Computed values

Formula	Symmetry	System	Method	Relative energy taking the C2 atomic ordering with 75% unlike-species pairs as zero [meV per atom]
GeSiO4	P1	P1 order with 50% unlike pairs	PBE	-5.402